With an optimally tuned hybrid with spin-orbit coupling, we obtain for SrZnSnSe4 (Ama2) a computed band gap of 3.04 eV. As measured, SrZnSnSe4 (orthorhombic) has a band gap of 2.14 eV. Calculations on Pb2HgBr6 (P-1) with HSE06 yield a computed band gap of 3.38 eV. With r2SCAN, we obtain for PdLaH3 (Pm-3m) a computed band gap of 0.00 eV. With HSE06, we obtain for lutetium sesquitelluride (Fddd) a computed band gap of 1.10 eV.